Ca$_{4}$Ni$_{3}$O$_{10}$ (space group Pbca, No. 61)
functional: HSE06
calculated energy gap: 0.66 eV

Ir$_{3}$PtGaGe$_{3}$ (space group Pm, No. 6)
functional: r²SCAN
calculated energy gap: 0.00 eV

InZr$_{4}$N$_{5}$ (space group I4/m, No. 87)
functional: r²SCAN
calculated energy gap: 0.00 eV

Li$_{4}$Sr$_{2}$YAlSiN$_{6}$ (space group Cm, No. 8)
functional: DD-RSH-CAM with spin-orbit coupling
calculated energy gap: 4.21 eV